Simulation summary

* K2Sn2O3 in I213: HSEsol magnetic moment per atom 0.00 μ_B/atom
* monoclinic Bi3AsTe2 in C2/c: r2SCAN+rVV10 magnetic moment per atom 0.00 μ_B/atom
* Dy6In2C in Fm-3m: DFT-r2SCAN (remark: 4f moments left out) magnetic moment per atom 0.00 μ_B/atom
* monoclinic Tb2C2Te in C2/c: DFT-HSE06 (remark: 4f moments left out) magnetic moment per atom 0.00 μ_B/atom
* orthorhombic Ac3BiO7 in Cmcm: DFT-HSE06 magnetic moment per atom 0.00 μ_B/atom
* orthorhombic La2SnS5 in Pbam: r2SCAN+rVV10 magnetic moment per atom 0.00 μ_B/atom
* tetragonal Zn3BeSe4 in I-42m: DFT-HSE06 magnetic moment per atom 0.00 μ_B/atom
* tetragonal ThSbSe in P4/nmm: r2SCAN+rVV10 magnetic moment per atom 0.00 μ_B/atom
* Ba2ZnS3 in Pnma: r2SCAN+rVV10 magnetic moment per atom 0.00 μ_B/atom
* tetragonal Cu2BeSnTe4 in I-42m: r2SCAN+rVV10 magnetic moment per atom 0.00 μ_B/atom
* orthorhombic Mn2Co3Si in Cmmm: DFT-r2SCAN magnetic moment per atom 1.52 μ_B/atom
* orthorhombic GdCoRu in Imma: DFT-r2SCAN magnetic moment per atom 1.71 μ_B/atom
* monoclinic Ag2CdSiTeSe3 in Cm: r2SCANh magnetic moment per atom 0.00 μ_B/atom
* FeNiAs4 in P21/c: DFT-r2SCAN magnetic moment per atom 0.00 μ_B/atom
* Ca3CdO4 in Cmmm: r2SCAN0 magnetic moment per atom 0.00 μ_B/atom
* orthorhombic Sc7Ge2Te2 in Imm2: r2SCAN+rVV10 magnetic moment per atom 0.00 μ_B/atom